Computed values

MnTeMoO6 (P2_12_12), 2D slab, layer count 1 / rVV10 (remark: not the ground state) / energy of cleavage 0.6 J/m^2
CaTlI3, lead substitutional on thallium (Pb_Tl) in a sheet, 1 out of 6 / DFT (r2SCAN) / electron affinity 2.9 eV
ordered Hf0.5Ti0.5Ge0.25Si1.75 (C2), arsenic substitutional on germanium (As_Ge), 1 out of 4 / r2SCAN+D3(BJ) / D(E) averaged from about 0.4 eV below to about 0.4 eV above EF 0.295 states/eV per atom
Ba4LaO5 (I4) / WC / D(E) averaged from about 0.2 eV below to about 0.2 eV above EF 0.197 states/eV per atom
VPt2SSe5 (Cm) / DFT (LDA) / calculated band gap Eg 0.0 eV
Y4Pd2Ag (R-3m) / PET-OMat-S (machine-learned potential) / minimum optical phonon frequency ω_min at the Γ point (imaginary modes negative) 70.16 cm-1
AgCdGaTe3 (Cm) / DFT (r2SCAN) (remark: doubtful: the gap is so narrow that the bands may be inverted) / electron effective mass m* 0.06 m₀
TaZn3 (P6_3/mmc), manganese substitutional on tantalum (Mn_Ta) (site 2 of 2), 1 out of 12 / DFT (r2SCAN) / ΔE_sub 0.5 eV
TaVAl6 (P4/mmm), hafnium substitutional on tantalum (Hf_Ta), 1 out of 4 / WC (remark: doubtful: it includes the strain energy of another functional's geometry) / ΔE_sub -0.2 eV
PtPdTe2Se2 (P2_1/c), chlorine substitutional on selenium (Cl_Se), 1 out of 8 / hybrid DFT (HSE06) (remark: doubtful: it includes the strain energy of another functional's geometry) / ΔE_sub -0.4 eV
HgZn2Te3 (I-4m2), (100) slab, 6.6 Å slab / PET-MAD-S 1.6 (machine-learned potential) / surface energy σ 0.3 J/m^2
Bi2S2Te (R-3m) / r2SCAN+D3(BJ) / hole effective mass (harmonic mean over directions) 0.937 m₀
Y3Fe2Ge7 (P2/m), Sb substituting for Ge (site 4 of 4), 1 in 14 / mBEEF (remark: doubtful: the average over energy may be far from the value at the Fermi level itself, and can even change the other way) / D(E) averaged from about 0.4 eV below to about 0.4 eV above EF 0.557 states/eV per atom
Sn3Br2I4 (P-3m1), neutral Li interstitial, 36-atom cell, from the pure elements / hybrid DFT (HSE06) (remark: doubtful: it includes the strain energy of another functional's geometry) / defect formation energy -0.2 eV
FeCo3Pd3 (Imm2), (010) slab, 5.3 Å slab / DFT (PBEsol) / D(E) averaged from about 0.2 eV below to about 0.2 eV above EF 1.319 states/eV per atom / DOS spin polarization near EF -70.51 % / largest on-site spin moment 3.007 μ_B
TiVGe (P4/nmm) / hybrid DFT (HSE06) / D(E) averaged from about 0.4 eV below to about 0.4 eV above EF 0.412 states/eV per atom
Ba2MoO4 (I4/mmm), neutral molybdenum vacancy defect (Vac_Mo), 35 atoms per supercell / hybrid DFT (HSE06) / D(E) averaged from about 0.4 eV below to about 0.4 eV above EF 0.230 states/eV per atom
YScPd4Sn2 (R-3m) / PET-OMAD-S (machine-learned potential) / atomic volume 18 Å³/atom
AgAlGeSe4 (I-4), neutral silver-on-selenium antisite (Ag_Se), 35 atoms per supercell / hybrid DFT (HSE06) / calculated largest spacing between adjacent energy levels near the Fermi level 1.052 eV / calculated electronic gap between occupied and empty levels 0.000 eV; vs expt.: undoped AgAlGeSe4 (phase not stated): optical gap = 2.02 eV (298 K)
ordered AlAs0.5Sb0.5 (P3m1), (11-20) slab, 6.3 Å slab / HSE12 / calculated band gap Eg 1.5 eV
YNb2B6 (P6/mmm), (10-10) slab, 9.4 Å slab / DFT (r2SCAN) / electron work function 5.0 eV
FeV2O4 (Fd-3m), Mn substituting for V, 1 in 8 / DFT (r2SCAN) / D(E) averaged from about 0.4 eV below to about 0.4 eV above EF 0.460 states/eV per atom / DOS spin polarization near EF 100 % / total magnetization of the cell 2 μ_B / largest on-site spin moment 4.056 μ_B
ordered MoSSe0.75Te0.25 (P1), iodine substitutional on sulfur (I_S) (site 1 of 4), 1 out of 8 / HSE06+D3(BJ) (remark: doubtful: the cell isn't fully relaxed) / calculated largest spacing between adjacent energy levels near the Fermi level 0.707 eV / calculated electronic gap between occupied and empty levels 0.000 eV
GaAl2N2As (P3m1) / r2SCAN+D4 / D(E) averaged from about 0.4 eV below to about 0.4 eV above EF 0.111 states/eV per atom